r2SCAN+U run on Na3Li3Ti2F12 in P-1 finished: electron density of states mass = 15 m_e, effective density of conduction states at 300 K = 1.5e+21 per cm³, distance to the next conduction band of its spin = 0.00 eV, distance to the conduction bottom of the other spin = 0.65 eV, hole density of states mass = 25 m_e, effective density of valence states at 300 K = 3.2e+21 per cm³
r²SCAN run on RbSb2(PO4)(SO4)2 in P-1 finished: electron density of states mass = 2.8 m_e, effective density of conduction states at 300 K = 1.2e+20 per cm³, distance to the next conduction band = 0.03 eV, hole mass = 3.9 m_e, hole density of states mass = 6.5 m_e, effective density of valence states at 300 K = 4.2e+20 per cm³